First-principles data

When HfPb2Si3N8 (Pm, #6) is calculated with DFT-PBEsol (remark: doubtful: it includes the strain energy of another functional's geometry), the E_form is -0.52 eV/atom.
We ran DFT-r2SCAN on a Zr-on-Y substitution (Zr_Y) in YScF6 (Fm-3m, #225) (1 in 4) and found that its lattice parameter a is 8.362 Å, its mean dopant–neighbour distance over the 6 closest atoms is 2.102 Å and its volume change per atom is -1.062 %.
When a freestanding sheet of CuSn3O4 (Pmm2, #25) (2 layers) is calculated with r²SCAN+rVV10, the average DOS within approximately ±0.2 eV of the Fermi level is 0.202 states/eV per atom.
When Sn2Ge3Si3 (P3m1, #156) is calculated with GFN1-xTB (tight binding), the Hill-averaged shear modulus G_H is 23.55 GPa, the Hill-averaged Young's modulus is 63.29 GPa, the stiffness matrix element C11 is 97.86 GPa, the stiffness matrix element C12 is 50.32 GPa, the stiffness matrix element C13 is 48.58 GPa and the stiffness matrix element C33 is 119.7 GPa.